Simulation summary

## copper (Cu) (space group Fm-3m), cleavage through a sheet of Mn on Cu sites in the (111) plane, Mn areal density 6.03 nm⁻², i.e. 1 per 3 in-plane primitive cells, uncharged cell, interlayer spacing 2.06 Å at the cut
r²SCAN results
remark: not checked against measurements
change in rigid work of separation per Mn atom relative to the pure crystal: -0.03 eV
peak tensile stress in unrelaxed cleavage: 22.0 GPa
relative change in cohesive strength (peak traction) vs. the pure crystal: -0.4 %